Computed values

Compound; Space group; Theory; Electron effective mass m* [m_0]
KNaS; F-43m, no. 216; DFT-LDA; 0.31
GaHgI4; P-1, no. 2; PBEsol+D3(BJ); 1.31